Calculated properties

When the initial uptake of dimethylbis(methylcyclopentadienyl)hafnium with no inhibitor on clean Cu(111) vs. AlN(0001) with 75% of the top-layer Al atoms capped by NH2 and the other 25% by NH3 (precursor at 10 Pa) is calculated with transition-state theory on rev-vdW-DF2//r2SCAN+rVV10 (no better than guessing on published processes) (remark: this method missed its lab check on sticking probabilities; first steps on ideal surfaces, not a film's selectivity; the limits are for a further step that takes 1 s or no time; this approach missed its lab check on selectivity; uptake on AlN is rough; uptake on Cu(111) may be too high), the lower bound on log10(r_uptake on Cu(111) / r_uptake on AlN) at 150 °C is 13.8, the lower bound on log10(r_uptake on Cu(111) / r_uptake on AlN) at 250 °C is 11.4, the lower bound on log10(r_uptake on Cu(111) / r_uptake on AlN) at 350 °C is 9.9, the upper estimate of log10 of the uptake rate on Cu(111) relative to AlN at 150 °C is 23.3, the upper estimate of log10 of the uptake rate on Cu(111) relative to AlN at 250 °C is 18.8 and the upper estimate of log10 of the uptake rate on Cu(111) relative to AlN at 350 °C is 15.7.